## monoclinic F7 Rb3 Th1 [Cm]
r²SCAN results
²²⁹Th quadrupolar coupling CQ: 384.1 MHz